Simulation summary

ScGe3 (Cmcm, No. 63), (001) face, 9.5 Å thick | DFT (PBEsol) | theoretical VBM–CBM gap 0.00 eV
CoNiCu6 (P3m1, No. 156) | DFT (PBEsol) | average volume per atom 11.1 Å³ per atom
RhClI2 (C2/m, No. 12), isolated sheet, 1 ML | rVV10 | ΔEf -0.62 eV/atom
Hf3Ti2In (Cmmm, No. 65) | DFT-LDA | near-Fermi-level density of states (DOS, window half-width ≈ 0.2 eV) 1.229 states/eV per atom